Calculated properties

According to r2SCAN+rVV10, a bilayer of GaSe-type In2SSe (S-In-In-Se from the bottom) in AbbA CaaC stacking (sites lettered from the bottom, anions in capitals) (remark: not checked against measurements) has a valence band edge vs. the vacuum level above the top surface (at 0.19 of the way along Γ→K) of -6.005 eV, a layer 1 contribution to the VBM (layers counted from the bottom) of 58 %, a layer 2 contribution to the VBM (layers counted from the bottom) of 42 %, a Γ-point CB edge position vs. top vacuum level of -4.353 eV, a contribution of layer 1 from the bottom to the conduction band minimum of 38 % and a contribution of layer 2 from the bottom to the conduction band minimum of 62 %.
According to binary-encounter-Bethe (BEB) theory on G0W0 levels//ωB97X-D3(BJ), gaseous NbOF2 (name: difluorooxoniobium) (remark: not checked against measurements) has a kiz (Maxwellian, Te = 2 eV) of 1.3e-16 m³/s, a kiz (Maxwellian, Te = 3 eV) of 1.1e-15 m³/s, a kiz (Maxwellian, Te = 5 eV) of 7.9e-15 m³/s and a kiz (Maxwellian, Te = 10 eV) of 4.6e-14 m³/s.
According to TASK on r2SCAN geometries, the F-43m InP host with nitrogen incorporated at 3.12% of the phosphorus lattice positions (6.1×10²⁰ cm⁻³) (ordered neutral dopants, r2SCAN+rVV10 lattice parameters of the pristine host, spin-orbit coupling neglected) (remark: not checked against measurements) has a VBM shift upon doping, with host-core alignment of -0.028 eV, a remaining spectral weight at the top of the valence band of 97 %, a N character of the VBM of 1.5 %, a doping-induced conduction band edge shift (aligned at the host cores) of -0.523 eV, a CBM spectral weight of 61 % and a N character at the bottom of the conduction band of 6.0 %.
At the r2SCAN + T-matrix and Boltzmann transport level, Sn-site Ga (Ga_Sn) in rutile tin dioxide (defect charge +1, conc. 1E20 cm-3, w/o free-carrier scattering, directional avg.) (remark: this method missed its lab check on dopants that give free carriers; the defect's scattering is probably a little low) shows a κL at 200 K of 44.8 W/(m·K), a κL at 400 K of 24.2 W/(m·K) and a κL at 600 K of 16.8 W/(m·K).
According to r2SCAN, ordered B-for-Al substitution (1 per 8 Al sites) in aluminum nitride (AlN) (P63mc, No. 186) (B4 parent lattice, cell formula Al7BN8, cell symmetry P3m1, total charge 0, tensile axis [0001], uniaxial stress conditions) (remark: the structure may change to another form before the highest stress) has a [2-1-10] lateral strain at a longitudinal tensile strain of 11.6% of -1.5 %, a [2-1-10] lateral strain at a longitudinal tensile strain of 12.8% of -1.5 %, a [2-1-10] lateral strain at a longitudinal tensile strain of 13.4% of -1.5 %, a [2-1-10] lateral strain at a longitudinal tensile strain of 13.8% of -1.5 % and a [2-1-10] lateral strain at a longitudinal tensile strain of 14.1% of -1.7 %.
At the ωB97X-D3(BJ) level, gaseous Ru(CO)4(py)⁺ (doublet, cation of: tetracarbonyl(pyridine)ruthenium) shows a zero-point vibrational energy (ZPVE) of 3.423 eV.
At the DD-r2SCAN level, a Pd substitutional (Pd_Ge) in germanium-I (spin state with total moment 1 μB for defect charge -1 and 0 μB for defect charge -2) (remark: the spin is unsure; such values missed their lab check) shows a Franck–Condon energy EFC in final charge state -1, from the ground-state geometry of initial charge state -2 of 0.07 eV, an electron–phonon coupling strength (Huang–Rhys factor) in charge state -1, from the geometry of charge state -2 of 7.0, a ħΩ (charge -1, -1/-2 configuration coordinate) of 10 meV, a Franck–Condon energy EFC in final charge state -2, from the ground-state geometry of initial charge state -1 of 0.10 eV, an electron–phonon coupling strength (Huang–Rhys factor) in charge state -2, from the geometry of charge state -1 of 12 and a ħΩ (charge -2, -1/-2 configuration coordinate) of 8 meV.
According to harmonic transition-state theory on r2SCAN+rVV10//rev-vdW-DF2, the reaction SiBrCl2* → SiBrCl* + Cl* on Mo/Si-terminated tetragonal MoSi2(110) (remark: the same calculation in rev-vdW-DF2 missed its lab check on barriers) has a log10 k_fwd (s⁻¹) at 200 °C of 11.0, a log10 k_fwd (s⁻¹) at 300 °C of 11.3, a log10 k_fwd (s⁻¹) at 400 °C of 11.5 and a log10 of the backward rate constant in site⁻¹ s⁻¹ at 300 °C and unit coverages of 8.6.
According to r2SCAN-D4/SMD//B3LYP-D4, the aqueous cleavage of the Si-B bond of SiH2(OH)-BH3⁻ (a cluster model of boron-doped silicon) by F⁻ with NH4⁺ (3 further explicit waters, etchant at 1 mol/L, its parts already together, direct path with no adduct) (remark: this method missed its lab check) has a Gibbs energy ΔG of the post-reactive complex relative to the reactants at infinite separation (25 °C) of -67.9 kJ mol⁻¹.
At the r2SCAN level, an O atom (bonded to 4 Zn; 3.38 Å from the defect) at an O vacancy holding one H (charge -1; as H on metal; the missing O was bonded to 4 Zn; nearest metals Zn at 1.8 Å, Zn at 1.8 Å, Zn at 2.0 Å, Zn at 2.2 Å and Ga at 3.1 Å) in amorphous Ga-Zn-O with Ga:Zn = 1:2 (remark: such values missed their lab check; a learned potential made the glass; it may ionize in a larger cell; metals trap two of the electrons, and in HSE06 such forms are almost never as stable as charge +1) shows a ¹⁷O quadrupole coupling C_Q (eQV_zz/h) of -3.32 MHz and an asymmetry parameter of the nuclear quadrupole interaction of 0.51.
According to r2SCAN+rVV10, an O atom (in OS; bonded to S, and to Ti of the surface) of reacted SOCl2 (split into OS (on Ti) and 2 × Cl (on Ti)) on bare TiN(100) surface (0.86 nm⁻² coverage) (remark: other products may be lower) has a length of the O–S bond of 1.64 Å, a distance from adsorbate O to the bonded surface Ti atom of 1.86 Å and a Δz above the uppermost heavy atom of the adsorbate-free surface of 1.9 Å.
At the rev-vdW-DF2 level, the reaction Pt(CH3)3(Cp)* → Pt(cyclo[CCHCHCHCH])(CH3)3* + H* on Si-terminated PtSi(011) (axes b < a < c) precovered with 2.5 H per nm² (surface cell area 1.58 nm²) shows a carbon-hydrogen distance in the activated complex (bond being broken) of 1.49 Å, an imaginary frequency of the transition state (magnitude, rigid slab) of 1109 1/cm, a total net Bader charge of the adsorbed species in the TS geometry of -0.28 e and an E_ZPE(TS) − E_ZPE(IS) of -0.17 eV.